We ran r2SCAN ΔSCF on r2SCAN+rVV10 geometries on an N atom (in NH; bonded to H, and to N and Si of the surface) of reacted NH (turned into H3N2 (with NH2 from the slab, on Si)) on β-Si3N4(0001) with 6.0 NH2 and 6.0 NH per nm² (coverage 0.67 per nm²) (remark: its lab check passed, but had no case like this; other products may be lower) and found that its core-level N 1s binding energy (from the vacuum level of the adsorbate-free surface, calibrated to one measured line) is 402.71 eV, its core-level N 1s binding-energy shift (relative to the substrate's own line) is 2.29 eV, its initial-state part of the N 1s shift (relative to the substrate's own line) is 1.48 eV and its final-state (screening) part of the N 1s shift (relative to the substrate's own line) is 0.81 eV.